First-principles data

hybrid DFT (HSE06) gives Zr6GaP2 [P-62m] (+1.5% biaxial strain in the (0001) plane) a volume of 19 Å3/atom.